{"compound": "Hf3Co2In3", "space_group": "P-62m", "method": "r²SCAN", "imaginary dielectric function ε2 (interband only) at 3 eV": 16, "imaginary dielectric function ε2 (interband only) at 5 eV": 11}
{"compound": "Sr₄Zn₃Sb₈", "space_group": "I4̄2m", "method": "r2SCAN+rVV10", "imaginary dielectric function ε2 (interband only) at 0.5 eV": 24, "imaginary dielectric function ε2 (interband only) at 0.75 eV": 12, "imaginary dielectric function ε2 (interband only) at 1 eV": 13, "imaginary dielectric function ε2 (interband only) at 1.25 eV": 6.5, "imaginary dielectric function ε2 (interband only) at 1.5 eV": 4.2, "imaginary dielectric function ε2 (interband only) at 2 eV": 2.4}
{"compound": "Ca₂Pt₅P₂", "space_group": "P4/mmm", "method": "r²SCAN", "imaginary dielectric function ε2 (interband only) at 0.5 eV": 30, "imaginary dielectric function ε2 (interband only) at 0.75 eV": 43, "imaginary dielectric function ε2 (interband only) at 1 eV": 42, "imaginary dielectric function ε2 (interband only) at 1.25 eV": 36, "imaginary dielectric function ε2 (interband only) at 1.5 eV": 39, "imaginary dielectric function ε2 (interband only) at 2 eV": 29}
{"compound": "Co₅SiB₂", "space_group": "I4/mcm", "method": "r²SCAN", "imaginary dielectric function ε2 (interband only) at 0.5 eV": 50, "imaginary dielectric function ε2 (interband only) at 0.75 eV": 46, "imaginary dielectric function ε2 (interband only) at 1 eV": 41, "imaginary dielectric function ε2 (interband only) at 1.25 eV": 26, "imaginary dielectric function ε2 (interband only) at 1.5 eV": 23, "imaginary dielectric function ε2 (interband only) at 2 eV": 21}